Simulation summary

TcN (P6₃/mmc) by DFT-PBE => lattice constant a 2.807 Å, cell length c 5.668 Å, density 9.612 g/cc, average distance from each atom to its closest neighbor 2.153 Å, shortest Tc nearest-neighbour distance 2.153 Å, maximum first-shell Tc–neighbour separation r_max 2.153 Å
NiTa₂ (Fm-3m) by DFT-PBEsol => lattice constant a 5.886 Å, density 13.70 g/cc, average distance from each atom to its closest neighbor 2.549 Å, shortest Ta nearest-neighbour distance 2.549 Å, maximum first-shell Ta–neighbour separation r_max 2.549 Å
stannite Cu₂MnSnS₄ (I-42m), (110) plane strained biaxially by +3% by DFT-PBEsol => lattice constant a 5.432 Å, cell length c 11.01 Å, density 4.395 g/cc, average distance from each atom to its closest neighbor 2.330 Å, shortest S nearest-neighbour distance 2.296 Å, maximum first-shell S–neighbour separation r_max 2.483 Å [observed: unstrained Cu2MnSnS4 (tetragonal, I-42m): a = 5.506 Å, density 4.343 g/cm³ (X-ray density)]
Ba₂TiSnO₆ (Fm-3m) by DFT-r2SCAN => lattice constant a 8.132 Å, density 6.635 g/cc, average distance from each atom to its closest neighbor 2.173 Å, shortest Ba nearest-neighbour distance 2.876 Å, maximum first-shell Ba–neighbour separation r_max 2.876 Å